DFT results

At the DFT (r2SCAN) level, ZrHfAl4C5 (space group R3m, no. 160) (-2% biaxial strain in the (0001) plane) shows an out-of-plane strain ε_⊥ for the (0001) orientation of 0.826 %. At the DFT (r2SCAN) level, GaZn2CuSe4 (space group R3m, no. 160) (+2% biaxial strain in the (0001) plane) shows an out-of-plane strain ε_⊥ for the (0001) orientation of -1.241 %. At the DFT (PBEsol) level, cadmium metaarsenate (space group P-31m, no. 162) (+0.75% biaxial strain in the (0001) plane) shows an out-of-plane strain ε_⊥ for the (0001) orientation of -0.652 %. At the DFT (PBEsol) level, Sn2Si3C2Ge3 (space group R3m, no. 160) (+1.2% biaxial strain in the (0001) plane) shows an out-of-plane strain ε_⊥ for the (0001) orientation of -0.517 %. At the DFT (PBEsol) level, WTaTi2N4 (space group P3m1, no. 156) (-3% biaxial strain in the (0001) plane) shows an out-of-plane strain ε_⊥ for the (0001) orientation of 1.112 %. At the PBE+D3(BJ) level, tsumoite (bismuth monotelluride) (+2.4% biaxial strain in the (0001) plane) shows an out-of-plane strain ε_⊥ for the (0001) orientation of -2.710 %. According to DFT (PBE), Al2PAs (space group P3m1, no. 156) (+3% biaxial strain in the (0001) plane) has an out-of-plane strain ε_⊥ for the (0001) orientation of -1.296 %. According to DFT (PBE), Sn3MoS8 (space group R-3m, no. 166) (-1% biaxial strain in the (0001) plane) has an out-of-plane strain ε_⊥ for the (0001) orientation of 0.408 %. At the DFT (PBEsol) level, alpha-GeTe (space group R3m) (-2% biaxial strain in the (0001) plane) shows an out-of-plane strain ε_⊥ for the (0001) orientation of 1.901 %. At the DFT (PBE) level, Si6GeC5 (space group P31m, no. 157) (+2% biaxial strain in the (0001) plane) shows an out-of-plane strain ε_⊥ for the (0001) orientation of -0.399 %. According to DFT (PBEsol), Ga3In4As7 (space group R3m, no. 160) (-1% biaxial strain in the (0001) plane) has an out-of-plane strain ε_⊥ for the (0001) orientation of 0.548 %. According to DFT (PBEsol), Ge9Si (space group R3m, no. 160) (-2.4% biaxial strain in the (0001) plane) has an out-of-plane strain ε_⊥ for the (0001) orientation of 0.939 %. According to PBE+D3(BJ), BiSbSeTe2 (space group R3m, no. 160) (+1.5% biaxial strain in the (0001) plane) has an out-of-plane strain ε_⊥ for the (0001) orientation of -1.640 %. At the rev-vdW-DF2 level, WTaTe4 (space group P-6m2, no. 187) (-2% biaxial strain in the (0001) plane) shows an out-of-plane strain ε_⊥ for the (0001) orientation of 1.041 %. At the DFT (PBE) level, ZnS (space group P3m1) (-2.4% biaxial strain in the (0001) plane) shows an out-of-plane strain ε_⊥ for the (0001) orientation of 1.465 %. At the DFT (PBE) level, VRbCl3 (space group P63/mmc, no. 194) (+0.75% biaxial strain in the (0001) plane) shows an out-of-plane strain ε_⊥ for the (0001) orientation of -0.189 %.